YZnSi (space group P63/mmc) by r²SCAN => shear modulus 67.6 GPa, Young's modulus 163 GPa, Poisson ratio 0.20, density 5.17 g/cm³, hydrostatic bulk modulus 89.2 GPa, universal anisotropy index 0.31
Y2AuP2O (space group C2/m, no. 12) by r²SCAN (remark: elastically unstable) => elastic constant (C11) 126 GPa, elastic constant (C12) 56.5 GPa, elastic constant (C13) 48.1 GPa, elastic constant (C22) 215 GPa, elastic constant (C23) 85.2 GPa, elastic constant (C33) 206 GPa
HfTiCAs (space group P-3m1, no. 164) by r²SCAN => absorption of a small sphere in water (400 to 700 nm) 12 μm²/μm³, absorption of a small sphere in water (700 to 1350 nm) 7.1 μm²/μm³
Zn3Ga2Sn (space group C2/m, no. 12) by r²SCAN => unscreened plasma energy of free electrons 7.17 eV, least unscreened plasma energy over polarisations 5.98 eV, lowest plasmon 13.07 eV, plasmonic quality −ε1/ε2 at 633 nm 1.2, sunlight absorbed by an opaque piece 17 %, daylight through a 10 nm film 12 %
Ba2MnInTe5 (space group Cmc2_1, no. 36) by r²SCAN+rVV10 => volume 35.0 Å³ per atom
SrCa2Y (space group P4/mmm, no. 123) by r²SCAN => site moments (Sr) -0.07 μB, site moments (Ca) 0.06 μB, site moments (Y) 0.45 μB
MgW4O12 (space group P1, no. 1) by r²SCAN+U => volume 12.2 Å³ per atom
FeRh5Pt6 (space group Immm, no. 71) by r²SCAN => theoretical band gap with spin-orbit coupling 0.00 eV